F/NH-terminated β-Si₃N₄(0001) (6.0 F/nm², 6.0 NH/nm²), etch step (*N)SiF3 + CHF3(g) → *N(CHF2) + SiF4(g) (CHF3 breaking the last Si-N back bond; once the site has reacted with 2 HF), cell area 1.50 nm² by transition-state theory on HSE06-D3(BJ)//r2SCAN+rVV10 (remark: r2SCAN+rVV10 missed its lab check on barriers; a lower path may exist) → lg(r/s⁻¹) per free surface site at 25 °C, starting from the gas at a pressure of 1 Torr -55.7, lg(r/s⁻¹) per free surface site at 250 °C, starting from the gas at a pressure of 1 Torr -31.5, lg(r/s⁻¹) per free surface site at 600 °C, starting from the gas at a pressure of 1 Torr -18.4, log10 of the first-order rate constant in s⁻¹ for reaction of the adsorbed reactant at 25 °C -49.2, log10 of the first-order rate constant in s⁻¹ for reaction of the adsorbed reactant at 250 °C -23.4, log10 of the first-order rate constant in s⁻¹ for reaction of the adsorbed reactant at 600 °C -9.6
bare α-quartz SiO2(0001), closed by siloxane bridges, etch step (*O)4Si + H2O(g) → (*O)3Si(OH) + *OH (H2O breaking the Si-O back bond), 1.44 nm² cell by transition-state theory on rev-vdW-DF2//r2SCAN+rVV10 (remark: r2SCAN+rVV10 missed its lab check on barriers; a higher saddle may lie on the way) → log10 of the rate of passage through the TS in s⁻¹ per free site from the gas-phase reactant at 1 Torr and 25 °C -35.7, log10 of the rate of passage through the TS in s⁻¹ per free site from the gas-phase reactant at 1 Torr and 250 °C -19.8, log10 of the rate of passage through the TS in s⁻¹ per free site from the gas-phase reactant at 1 Torr and 600 °C -11.3, base-10 logarithm of the first-order rate constant in s⁻¹ for reaction of the adsorbed reactant at 25 °C -29.8, base-10 logarithm of the first-order rate constant in s⁻¹ for reaction of the adsorbed reactant at 250 °C -13.1
H-covered Ge(001)-2×1, reaction BCl3(g) + H* → BCl2* + HCl(g) (exchange with a surface group; the two bonds swap partners) at a surface Ge atom, 2.56 nm² cell by transition-state theory on ωB97M-V//r2SCAN+rVV10 (remark: not checked against measurements) → log rate (base 10, s⁻¹ per free site) with the gas at 1 Torr as the initial state, at 300 °C -9.5, log rate (base 10, s⁻¹ per free site) with the gas at 1 Torr as the initial state, at 400 °C -7.7, log rate (base 10, s⁻¹ per free site) with the gas at 1 Torr as the initial state, at 500 °C -6.4, log₁₀ of the first-order rate constant for reaction from the adsorbed state, in s⁻¹, at 300 °C 0.0, log₁₀ of the first-order rate constant for reaction from the adsorbed state, in s⁻¹, at 400 °C 1.9, log₁₀ of the first-order rate constant for reaction from the adsorbed state, in s⁻¹, at 500 °C 3.4
H-passivated Si(001)-2×1, except at the reaction site, with a single P atom in the closest non-bonded top-layer site of the same type, reaction Si2H6(g) → SiH3* + SiH3* (dissociative adsorption) at the two atoms of one dimer (bare Si and bare Si), P left uncapped by H, simulation cell 2.36 nm² in area by transition-state theory on HSE06-D3(BJ)//r2SCAN+rVV10 (remark: r2SCAN+rVV10 missed its lab check on barriers) → log rate (base 10, s⁻¹ per free site) with the gas at 1 Torr as the initial state, at 400 °C 2.4, log rate (base 10, s⁻¹ per free site) with the gas at 1 Torr as the initial state, at 600 °C 2.4, log rate (base 10, s⁻¹ per free site) with the gas at 1 Torr as the initial state, at 800 °C 2.4, log rate (base 10, s⁻¹ per free site) with the gas at 1 Torr as the initial state, at 1000 °C 2.5, log₁₀ of the first-order rate constant for reaction from the adsorbed state, in s⁻¹, at 400 °C 8.7, log₁₀ of the first-order rate constant for reaction from the adsorbed state, in s⁻¹, at 600 °C 9.6
F-terminated Si(100)-(2×1), one F per dimer atom, etch step (*Si)SiF3 + HF(g) → *SiH + SiF4(g) (HF breaking the last Si-Si back bond; once the site has reacted with 2 F2; Ge in place of one of the site's Si neighbours), cell area 1.18 nm² by transition-state theory on ωB97M-V//r2SCAN+rVV10 (remark: r2SCAN+rVV10 missed its lab check on barriers) → lg(r/s⁻¹) per free surface site at 25 °C, starting from the gas at a pressure of 1 Torr -18.6, lg(r/s⁻¹) per free surface site at 250 °C, starting from the gas at a pressure of 1 Torr -9.7, lg(r/s⁻¹) per free surface site at 600 °C, starting from the gas at a pressure of 1 Torr -4.9, log10 of the first-order rate constant in s⁻¹ for reaction of the adsorbed reactant at 25 °C -14.1, log10 of the first-order rate constant in s⁻¹ for reaction of the adsorbed reactant at 250 °C -3.3, log10 of the first-order rate constant in s⁻¹ for reaction of the adsorbed reactant at 600 °C 2.4
β-ZrF₄(100) with one extra ZrF₄ unit, ligand transfer F* + SiHCl(CH3)2 → Cl* + SiHF(CH3)2, which hands Cl to the added Zr atom (originally bonded to 6 F), cell area 1.54 nm² by transition-state theory on rev-vdW-DF2//r2SCAN+rVV10 (remark: r2SCAN+rVV10 missed its lab check on barriers; a lower path may exist) → lg(r/s⁻¹) per free surface site at 150 °C, starting from the gas at a pressure of 1 Torr -2.4, lg(r/s⁻¹) per free surface site at 250 °C, starting from the gas at a pressure of 1 Torr -2.0, lg(r/s⁻¹) per free surface site at 350 °C, starting from the gas at a pressure of 1 Torr -1.7, log10 of the first-order rate constant in s⁻¹ for reaction of the adsorbed reactant at 150 °C 4.1, log10 of the first-order rate constant in s⁻¹ for reaction of the adsorbed reactant at 250 °C 5.6, log10 of the first-order rate constant in s⁻¹ for reaction of the adsorbed reactant at 350 °C 6.6
clean Si(001)-(2×1), reaction Si2H6(g) → Si2H5* + H* (dissociative adsorption) at the two atoms of one dimer (bare Ge and bare Ge), surface supercell of 2.36 nm² by transition-state theory on HSE06-D3(BJ)//r2SCAN+rVV10 (remark: r2SCAN+rVV10 missed its lab check on barriers) → log rate (base 10, s⁻¹ per free site) with the gas at 1 Torr as the initial state, at 400 °C 2.7, log rate (base 10, s⁻¹ per free site) with the gas at 1 Torr as the initial state, at 600 °C 2.5, log rate (base 10, s⁻¹ per free site) with the gas at 1 Torr as the initial state, at 800 °C 2.5, log rate (base 10, s⁻¹ per free site) with the gas at 1 Torr as the initial state, at 1000 °C 2.4, log₁₀ of the first-order rate constant for reaction from the adsorbed state, in s⁻¹, at 400 °C 7.7, log₁₀ of the first-order rate constant for reaction from the adsorbed state, in s⁻¹, at 600 °C 8.7
otherwise clean GaAs(001)-c(4×4)α, reaction H2(g) + CH3* → H* + CH4(g) (exchange with a surface group; the molecule's H atom bonds to the surface group's C atom, and the rest of the molecule stays on the surface) at a surface Ga atom, a neighbouring As bears H, the dimer is the middle one of its block, 1.28 nm² cell by transition-state theory on RPBE//r2SCAN+rVV10 (remark: not checked against measurements) → log rate (base 10, s⁻¹ per free site) with the gas at 1 Torr as the initial state, at 400 °C -10.7, log rate (base 10, s⁻¹ per free site) with the gas at 1 Torr as the initial state, at 550 °C -7.9, log rate (base 10, s⁻¹ per free site) with the gas at 1 Torr as the initial state, at 700 °C -5.9